Eu2H3Cl (P-3m1) | GAM | largest spin moment on one atom: 6.762 μB
indium niobium oxide InNbO$_{4}$ (C2/c), on the lattice of BiNbO4 | HSE06 | onset of strong absorption (10 per μm): 4.210 eV | reflectance at 589 nm: 14.63 % | refractive index at 589 nm: 2.239 | extinction coefficient at 589 nm: 0.000 | refractive index at 193 nm: 2.328 | extinction coefficient at 193 nm: 1.360
HfRhPb intermetallic (Pnma) | r2SCAN+rVV10 | volume: 19.9 Å³/atom
TiFe$_{4}$In intermetallic (F$\bar{4}$3m) | AM05 (remark: doubtful) | density of states within about 0.2 eV of the Fermi level: 0.679 states/eV per atom | spin polarisation near the Fermi level: 12.68 % | largest spin moment on one atom: 1.965 μB
Mo$_{2}$Se$_{2}$SnTe$_{4}$ (P3m1) | r2SCAN+rVV10 | formation energy: -0.23 eV/atom
O$_{2}$Pr$_{2}$Se (P$\bar{3}$m1) | MS-B86bl | density of states within about 0.2 eV of the Fermi level: 1.668 states/eV per atom | spin polarisation near the Fermi level: 100 % | largest spin moment on one atom: 1.893 μB
Tl2WBr6 (Fm-3m, #225), -1% isotropic strain within the (111) plane | r²SCAN | volume: 30.3 Å³/atom
CsCl-type SbSc | rVV10 | density of states within about 0.2 eV of the Fermi level: 1.367 states/eV per atom
RuRhCo6 (Pmm2) | WC | magnetic moment: 1.11 μB/atom
hafnium ruthenium germanide HfRuGe (Pnma) | PBEsol | volume: 16.1 Å³/atom
U$_{2}$Fe$_{2}$Ga intermetallic (P4/mbm) | LDA | density of states within about 0.2 eV of the Fermi level: 1.154 states/eV per atom
CdHgZn2Te4 (Pmm2), Pm order with 62% unlike pairs | HSE06 | volume: 32.1 Å³/atom
NiPtSi2 (Pmc21) | r²SCAN | elastic Debye temperature: 439.1 K
potassium yttrium zinc chloride KYZnCl$_{6}$ (P312) | BEEF-vdW | calculated band gap: 4.17 eV
barium iron lead oxide Ba$_{2}$FePbO$_{6}$ (Fm$\bar{3}$m) | CHGNet 0.3.0 (machine-learned potential) (remark: not the ground state) | lowest optical phonon at the zone centre (negative if imaginary): -73.98 cm⁻¹
Ni2CuSb (P4/mmm) | PET-OMat-S (machine-learned potential) | lowest optical phonon at the zone centre (negative if imaginary): 118.9 cm⁻¹
Hf$_{8}$Ru$_{3}$Pd intermetallic (P4/mmm) | PET-OMat-S (machine-learned potential) (remark: without LO-TO splitting) | highest zone-center phonon: 175 cm-1
As$_{4}$Ga$_{3}$In$_{3}$N$_{2}$ (P3m1) | PBEsol | shear modulus (Hill average): 36.37 GPa | Young's modulus (Hill average): 94.36 GPa | elastic constant C11: 127.1 GPa | elastic constant C12: 51.75 GPa | elastic constant C13: 47.50 GPa | elastic constant C33: 152.2 GPa
CoCuO$_{7}$P$_{2}$ (C2), at 4 GPa | r2SCAN0 (remark: doubtful) | magnetic moment: 0.36 μB/atom
tantalum zinc bromide Ta$_{2}$ZnBr$_{6}$ (C2/m), on the lattice of Ta2CdBr6 | rev-vdW-DF2 | density of states within about 0.2 eV of the Fermi level: 0.390 states/eV per atom
TaCu6Al5 (Cmmm), +1.6% biaxial strain in the (001) plane | r2SCAN+SOC | density of states within about 0.4 eV of the Fermi level: 0.374 states/eV per atom | energy relative to the unstrained cell: 1.649 meV/atom | mean in-plane stress, positive in tension: 0.981 GPa
C$_{5}$H$_{4}$Br$_{2}$OS$_{2}$ (C2/c), at 2 GPa | GLLB-SC | hole mass (harmonic mean over directions): 0.929 m_e
MnIn$_{2}$ intermetallic (P4/mmm) | SCAN | density of states within about 0.2 eV of the Fermi level: 0.563 states/eV per atom | mean Fermi velocity: 6.072 10⁵ m/s | spin polarisation near the Fermi level: -22.09 % | largest spin moment on one atom: 3.522 μB
PtS$_{2}$TaTe$_{2}$ (P3m1) | r2SCAN+D3(BJ) | density of states within about 0.2 eV of the Fermi level: 0.523 states/eV per atom
Cu4Zn2SiGeS8 (C2), +3% uniaxial strain along [010], other dimensions held | HSE06 | calculated smallest direct gap: 2.235 eV
Fe$_{5}$PtPdNi$_{3}$ intermetallic (P4mm) | PET-OMat-S (machine-learned potential) (remark: without LO-TO splitting) | highest zone-center phonon: 269 cm-1
As$_{2}$Ni$_{8}$P (C2/m), +1.6% biaxial strain in the (001) plane | HISS | calculated band gap: 0.00 eV
CoTi2S4 (C2/m) | optB88-vdW | density of states within about 0.2 eV of the Fermi level: 0.586 states/eV per atom
manganese silicide Mn$_{3}$Si (Fm$\bar{3}$m), +0.5% biaxial strain in the (001) plane | r²SCAN | density of states within about 0.2 eV of the Fermi level: 0.572 states/eV per atom | mean Fermi velocity: 2.634 10⁵ m/s | spin polarisation near the Fermi level: 59.88 % | largest spin moment on one atom: 2.871 μB [measured: unstrained Mn3Si (Heusler type, Fm-3m): ordered moment 2 μB (for Mn, Mn I site, approximate)]
iridium germanide IrGe$_{2}$ (C2/m) | PBEsol | formation energy: -0.29 eV/atom
IOY (R$\bar{3}$m), +2.4% biaxial strain in the (0001) plane | SevenNet-l3i5+D3(BJ) (machine-learned potential) | energy relative to the unstrained cell: 9.655 meV/atom | mean in-plane stress, positive in tension: 2.654 GPa
AuSnBi (P-43m), on the lattice of AgSnBi | PBEsol (remark: doubtful) | density of states within about 0.4 eV of the Fermi level: 0.497 states/eV per atom